Within optB88-vdW, C18H12As4 (P-1) (remark: doubtful: the cells may differ in a second way, such as a distortion that only some of them made, so their differences needn't come from the stated change) is found to have a theoretical minimum direct energy gap of 1.175 eV.
Cs4Ca2Cl4IBr3 (Amm2) (under uniaxial strain of +1% in the [010] direction) was studied in MGGAC, where its theoretical minimum direct energy gap equals 5.912 eV.